Simulation summary

Q: What does LAK on r²SCAN geometries give for an O atom (bonded to 1 In, 1 Ga and 1 Zn; 2.97 Å from the defect) at interstitial H (charge -1; as a hydroxyl; nearest metals Zn at 2.5 Å, Zn at 2.5 Å, Ga at 2.7 Å, In at 2.9 Å and Ga at 3.0 Å) in a-InGaZnO4 (remark: such values missed their lab check; a learned potential made the glass; it may ionize in a larger cell; metals trap two of the electrons, and in HSE06 such forms are almost never as stable as charge +1)?
A: The electric quadrupole coupling constant C_Q of the O-17 nucleus is 4.70 MHz.